According to r²SCAN, an In atom (neighbours O at 2.08, 2.16, 2.17, 2.20, 2.25 and 2.32 Å; nearest metal Ga at 2.97 Å; 4.4 Å from the defect) at an O vacancy holding two H (charge +1; as two H on metals; the missing O was bonded to 2 In, 1 Ga and 1 Zn; nearest metals Ga at 2.1 Å, In at 2.2 Å, Zn at 2.3 Å, In at 2.5 Å and Zn at 3.2 Å) in non-crystalline InGaZnO4 (remark: a learned potential made the glass; the structure isn't a minimum in HSE06; this form is never the stable one in HSE06) has a net s spin on the atom (in its PAW sphere) of -0.002 electrons, a net p spin on the atom (in its PAW sphere) of 0.003 electrons and a net d spin on the atom (in its PAW sphere) of 0.005 electrons.